Calculated properties

1. a Si dangling bond (backed by three O) with added F near the interface of SiO2 on Si(110) (model 2), 3.5 Å into the amorphous SiO2 from interface 1: HSE06 (remark: one site in one model; the site was built around H, so may be tight; a lower structure may be missing; not checked against measurements) F binding energy, EF at the top of the Si valence band, reference interstitial F 2.4 Å into amorphous SiO2, positive when bound 3.84 eV, EB for F relative to F_i 2.4 Å into a-SiO2 (EF at Si midgap, EB > 0 bound) 3.84 eV, E_bind(F) referenced to F interstitial 2.4 Å deep in a-SiO2, EF = EC of Si, positive for binding 3.41 eV